Relaxed structures from a DFT study of these cases, among others:
- the reaction Sr(C2H5)* + F* + C2H6(g) → Sr(C2H5)2* + HF(g) at a top Sr atom (originally bonded to 7 F) on SrF2(111)
- the reaction Sr(C2H5)2* → Sr vacancy + Sr(C2H5)2(g) at a top Sr atom (originally bonded to 7 F) on SrF2(111)
- the reaction Sr* + 2 F* → Sr vacancy + SrF2(g) at a top Sr atom (originally bonded to 7 F) on SrF2(111)
- the reaction Sr* + 2 F* + 2 C2H6(g) → Sr vacancy + Sr(C2H5)2(g) + 2 HF(g) at a top Sr atom (originally bonded to 7 F) on SrF2(111)
- the etch reaction SrF2(s) + 2 C2H6(g) → Sr(C2H5)2(g) + 2 HF(g) of bulk SrF2 (Fm-3m)
- the reaction Sr(C2H5)* + F* + Zn(C2H5)2(g) → Sr(C2H5)2* + ZnF(C2H5)(g) at a top Sr atom (originally bonded to 7 F) on SrF2(111)
- the reaction Sr* + 2 F* + 2 Zn(C2H5)2(g) → Sr vacancy + Sr(C2H5)2(g) + 2 ZnF(C2H5)(g) at a top Sr atom (originally bonded to 7 F) on SrF2(111)
- a top Sr atom (originally bonded to 7 F) carrying 1 C2H5 (the surface has 1 F fewer) on SrF2(111)

They can include metastable forms and reference structures, such as a clean host or a free molecule. Learned potentials proposed many of the starting structures, and made any amorphous part.

A slab (4 C, 52 F, 10 H and 27 Sr atoms), relaxed in r2SCAN+rVV10 with the first 18 atoms held:
93
Lattice="12.2258 0 0 6.1129 10.5879 0 0 0 27.5" pbc="T T F"
F 2.039 3.528 6.001
F 6.114 3.528 6.001
F 10.19 3.528 6
F 4.077 7.057 6.001
F 8.152 7.057 6.001
F 12.227 7.057 6.001
F 6.114 10.587 6.001
F 10.19 10.587 6
F 14.265 10.586 6.001
Sr 4.076 2.352 6.808
Sr 8.152 2.352 6.808
Sr 12.227 2.352 6.808
Sr 6.114 5.881 6.809
Sr 10.189 5.881 6.808
Sr 14.265 5.881 6.808
Sr 8.152 9.41 6.808
Sr 12.227 9.41 6.808
Sr 16.302 9.41 6.809
F 4.076 4.704 7.649
F 2.039 1.175 7.653
F 6.115 1.175 7.653
F 10.19 1.176 7.654
F 8.152 4.704 7.655
F 12.226 4.704 7.654
F 6.115 8.234 7.651
F 10.189 8.234 7.653
F 14.264 8.234 7.651
F 4.077 2.35 9.284
F 8.153 2.351 9.285
F 12.226 2.352 9.285
F 6.115 5.881 9.284
F 10.19 5.881 9.286
F 14.263 5.881 9.283
F 8.153 9.411 9.288
F 12.227 9.41 9.288
F 16.302 9.412 9.284
Sr 2.037 1.177 10.13
Sr 6.116 1.176 10.13
Sr 10.19 1.179 10.132
Sr 4.077 4.703 10.124
Sr 8.153 4.702 10.131
Sr 12.226 4.702 10.131
Sr 6.115 8.233 10.126
Sr 10.19 8.234 10.133
Sr 14.264 8.232 10.125
F 4.076 0.007 10.98
F 8.158 0 10.973
F 12.221 0 10.973
F 2.04 3.529 10.969
F 6.114 3.529 10.969
F 10.19 3.53 10.979
F 12.227 7.05 10.977
F 4.076 7.058 10.964
F 8.152 7.05 10.976
F 2.017 1.185 12.609
F 6.136 1.184 12.61
F 10.19 1.198 12.624
F 4.077 4.706 12.596
F 8.15 4.681 12.618
F 12.229 4.681 12.619
F 6.118 8.236 12.596
F 10.189 8.24 12.601
F 14.262 8.236 12.597
Sr 2.047 3.534 13.448
Sr 6.106 3.534 13.449
Sr 4.077 7.06 13.438
Sr 6.114 10.567 13.448
Sr 14.265 10.566 13.447
Sr 4.076 0.002 13.454
Sr 10.189 3.536 13.465
Sr 8.151 7.055 13.451
Sr 12.228 7.055 13.451
F 4.076 2.353 14.244
F 6.102 5.895 14.234
F 10.189 5.904 14.231
F 14.277 5.895 14.235
F 8.153 9.407 14.242
F 12.225 9.407 14.243
F 16.303 9.406 14.234
C 8.126 2.309 15.055
C 12.252 2.309 15.053
H 7.252 1.69 15.355
H 8.981 1.681 15.383
H 11.39 1.689 15.377
H 13.119 1.684 15.36
H 8.974 4.206 15.83
H 11.419 4.219 15.817
H 7.241 4.181 15.85
H 13.152 4.171 15.857
C 8.119 3.535 15.992
C 12.264 3.536 15.989
H 8.134 3.295 17.063
H 12.234 3.299 17.06

A slab (4 C, 52 F, 10 H and 27 Sr atoms), relaxed in r2SCAN+rVV10 with the first 18 atoms held:
93
Lattice="12.2258 0 0 6.1129 10.5879 0 0 0 27.5" pbc="T T F"
F 2.039 3.528 6.001
F 6.114 3.528 6.001
F 10.19 3.528 6
F 4.077 7.057 6.001
F 8.152 7.057 6.001
F 12.227 7.057 6.001
F 6.114 10.587 6.001
F 10.19 10.587 6
F 14.265 10.586 6.001
Sr 4.076 2.352 6.808
Sr 8.152 2.352 6.808
Sr 12.227 2.352 6.808
Sr 6.114 5.881 6.809
Sr 10.189 5.881 6.808
Sr 14.265 5.881 6.808
Sr 8.152 9.41 6.808
Sr 12.227 9.41 6.808
Sr 16.302 9.41 6.809
F 4.076 4.704 7.65
F 2.039 1.176 7.653
F 6.114 1.175 7.653
F 10.19 1.175 7.652
F 8.153 4.704 7.653
F 12.226 4.704 7.654
F 6.114 8.234 7.65
F 10.19 8.234 7.654
F 14.264 8.234 7.653
F 4.077 2.351 9.287
F 8.151 2.351 9.285
F 12.228 2.352 9.284
F 6.115 5.88 9.283
F 10.191 5.881 9.285
F 14.263 5.881 9.284
F 8.153 9.411 9.285
F 12.226 9.411 9.289
F 16.301 9.41 9.284
Sr 2.038 1.176 10.13
Sr 6.114 1.175 10.132
Sr 10.191 1.175 10.127
Sr 4.078 4.704 10.123
Sr 8.156 4.705 10.129
Sr 12.225 4.704 10.13
Sr 6.114 8.233 10.125
Sr 10.189 8.233 10.134
Sr 14.264 8.234 10.13
F 8.158 0.003 10.977
F 6.12 3.532 10.973
F 10.19 3.523 10.972
F 14.263 3.535 10.971
F 4.075 7.055 10.967
F 8.152 7.059 10.97
F 12.226 7.052 10.979
F 6.113 10.584 10.968
F 10.182 10.583 10.984
F 2.017 1.194 12.608
F 6.11 1.175 12.602
F 10.211 1.185 12.615
F 4.079 4.705 12.601
F 8.177 4.718 12.609
F 12.207 4.693 12.621
F 6.11 8.23 12.598
F 10.19 8.213 12.618
F 14.263 8.234 12.602
Sr 2.056 3.539 13.446
Sr 6.118 3.532 13.447
Sr 4.076 7.056 13.444
Sr 6.11 10.575 13.445
Sr 8.154 0.001 13.45
Sr 10.189 3.509 13.455
Sr 8.145 7.062 13.451
Sr 12.23 7.06 13.456
Sr 10.185 10.587 13.457
F 4.082 2.354 14.242
F 8.138 2.352 14.23
F 6.113 5.881 14.247
F 14.265 5.883 14.242
F 8.139 9.423 14.234
F 12.236 9.422 14.24
F 16.296 9.394 14.236
C 12.292 2.343 15.05
C 10.171 5.851 15.056
H 13.233 1.806 15.301
H 12.501 3.365 15.429
H 9.296 5.236 15.356
H 11.024 5.221 15.385
H 10.927 0.736 15.748
H 9.317 7.752 15.82
H 10.259 2.33 15.926
H 11.05 7.722 15.857
C 11.205 1.773 15.986
C 10.169 7.079 15.992
H 11.468 1.773 17.05
H 10.143 6.84 17.062

A slab (4 C, 52 F, 10 H and 27 Sr atoms), relaxed in r2SCAN+rVV10 with the first 18 atoms held:
93
Lattice="12.2258 0 0 6.1129 10.5879 0 0 0 27.5" pbc="T T F"
F 2.039 3.528 6.001
F 6.114 3.528 6.001
F 10.19 3.528 6
F 4.077 7.057 6.001
F 8.152 7.057 6.001
F 12.227 7.057 6.001
F 6.114 10.587 6.001
F 10.19 10.587 6
F 14.265 10.586 6.001
Sr 4.076 2.352 6.808
Sr 8.152 2.352 6.808
Sr 12.227 2.352 6.808
Sr 6.114 5.881 6.809
Sr 10.189 5.881 6.808
Sr 14.265 5.881 6.808
Sr 8.152 9.41 6.808
Sr 12.227 9.41 6.808
Sr 16.302 9.41 6.809
F 2.039 1.176 7.653
F 6.114 1.175 7.653
F 10.19 1.175 7.652
F 4.076 4.704 7.65
F 8.153 4.704 7.654
F 12.226 4.704 7.654
F 6.114 8.234 7.65
F 10.19 8.234 7.654
F 14.264 8.234 7.653
F 4.077 2.351 9.287
F 8.151 2.35 9.285
F 12.228 2.352 9.285
F 6.115 5.88 9.283
F 10.191 5.881 9.286
F 14.263 5.882 9.284
F 8.153 9.411 9.285
F 12.226 9.411 9.289
F 16.301 9.41 9.284
Sr 2.037 1.177 10.13
Sr 6.114 1.175 10.132
Sr 10.191 1.175 10.127
Sr 4.078 4.704 10.123
Sr 8.156 4.705 10.129
Sr 12.225 4.704 10.13
Sr 6.114 8.232 10.125
Sr 10.189 8.233 10.133
Sr 14.264 8.234 10.13
F 8.158 0.004 10.977
F 6.12 3.532 10.974
F 10.19 3.523 10.973
F 14.263 3.535 10.972
F 4.075 7.055 10.967
F 8.152 7.059 10.97
F 12.226 7.052 10.978
F 6.113 10.584 10.969
F 10.181 10.583 10.984
F 2.016 1.194 12.609
F 6.11 1.175 12.602
F 10.213 1.185 12.616
F 4.079 4.705 12.601
F 8.176 4.718 12.61
F 12.207 4.694 12.62
F 6.11 8.23 12.599
F 10.19 8.214 12.618
F 14.263 8.234 12.602
Sr 2.055 3.539 13.446
Sr 6.118 3.532 13.447
Sr 4.076 7.055 13.444
Sr 6.11 10.573 13.445
Sr 4.072 -0.001 13.457
Sr 8.153 0.002 13.45
Sr 10.19 3.508 13.455
Sr 8.146 7.06 13.451
Sr 12.231 7.061 13.455
F 4.081 2.354 14.24
F 8.139 2.352 14.229
F 6.113 5.881 14.247
F 14.265 5.883 14.241
F 8.14 9.421 14.233
F 12.236 9.423 14.24
F 16.296 9.394 14.237
C 12.297 2.343 15.053
C 10.177 5.849 15.055
H 13.221 1.77 15.288
H 9.318 5.217 15.369
H 11.047 5.233 15.368
H 12.54 3.347 15.458
H 10.851 0.782 15.695
H 9.291 7.722 15.847
H 11.024 7.746 15.831
C 11.194 1.788 15.979
H 10.283 2.403 15.963
C 10.168 7.075 15.991
H 11.473 1.72 17.037
H 10.18 6.835 17.062

A molecule (4 C, 10 H and 1 Sr atoms), relaxed in r2SCAN+rVV10:
15
pbc="F F F"
Sr 1.224 -0.133 0.257
C -0.542 0.196 1.97
C -0.137 1.674 1.893
H -0.464 -0.157 3.004
H -1.589 0.09 1.67
H -0.246 2.081 0.871
H 0.922 1.835 2.178
H -0.693 2.376 2.528
C 0.276 -0.167 -2.036
C 0.281 -1.69 -1.855
H 0.843 0.103 -2.933
H -0.751 0.178 -2.188
H 1.3 -2.091 -1.677
H -0.097 -2.292 -2.692
H -0.329 -2.005 -0.99

A molecule (4 C, 10 H and 1 Sr atoms), relaxed in r2SCAN+rVV10:
15
pbc="F F F"
Sr -0.245 1.18 0.078
C -1.899 -0.521 -0.656
C -1.505 -0.08 -2.072
H -1.663 -1.582 -0.527
H -2.98 -0.412 -0.521
H -0.426 -0.221 -2.265
H -2.003 -0.588 -2.908
H -1.712 0.995 -2.251
C 1.969 0.204 0.635
C 1.465 0.258 2.083
H 2.912 0.754 0.55
H 2.177 -0.836 0.361
H 1.228 1.291 2.408
H 2.144 -0.114 2.862
H 0.539 -0.328 2.223
